Calculated properties

According to r²SCAN on r²SCAN+rVV10 geometries, a surface As atom (bonded to 2 Ga, and to O of the adsorbate; 0.2 Å above the adsorbate-free surface's top heavy atom) beside adsorbed atomic O on clean GaAs(110) slab (adsorbed at an areal density of 0.74/nm²) (remark: a bond of the surface opens) has an As Bader charge (ground state) of 0.25 e and a Bader charge on As in the core-hole state, including the charge of the hole of 0.17 e. At the DFT (r2SCAN) level, the F-As pair (F_C–As_Si) in 4H-silicon carbide (4H polytype, charge 0, on the Si site with 4 C at 1.89 to 1.90 Å and the C site with 4 Si at 1.89 Å, atom: As with 3 C at 1.97 to 2.00 Å and 1 F at 2.56 Å, part of the defect) shows a net Bader charge on As in the ground state of 0.76 e. According to DFT (r2SCAN), an In-on-As antisite defect in CuAu-type InGaAs2 (In and Ga in alternate (001) planes (the real alloy is mostly random), charge +2, atom: As with 2 Ga at 2.50 to 2.51 Å and 2 In at 2.62 to 2.69 Å, 4.1 Å from the defect) (remark: the ground state's spin is unsure) has a net Bader charge on As in the ground state of -0.66 e and a Bader charge difference Δq of As (defective minus pristine crystal) of 0.03 e. According to DFT (r2SCAN), the H-vacancy pair (H_i–V_As) in cubic aluminum arsenide (charge +2, atom: As with 4 Al at 2.40 to 2.50 Å, 4.0 Å from the defect) has a net Bader charge on As in the ground state of -1.98 e and a Bader charge difference Δq of As (defective minus pristine crystal) of 0.01 e.